{"compound": "SnSe", "space_group": "P21/m", "system": "-2% uniaxial strain along [100]", "experiment": "unstrained SnSe (orthorhombic, distorted NaCl, Pnma): hole mass = 0.15 m_e", "method": "vdW-DF-C09", "hole eff. mass (directional harmonic avg.) [m_e]": 0.108}